First-principles data

crystal	symmetry	system	theory	result
B2 CoTi	Pm-3m	-	RPBE	density of states within about 0.2 eV of the Fermi energy 0.827 states/eV per atom; average electron speed at the Fermi level 3.551 10⁵ m/s; spin polarization around the Fermi energy 50.84 %; maximum local spin moment 0.963 μB
Pt2Ru3	I4/mmm	-	GGA-PBEsol	density of states within about 0.2 eV of the Fermi energy 1.144 states/eV per atom
Al2PSb	R3m	-1% (0001) biaxial strain	GGA-PBE	mean atomic volume 24.8 Å^3/atom
LuY	R-3m	-	GGA-PBE	mean atomic volume 30.7 Å^3/atom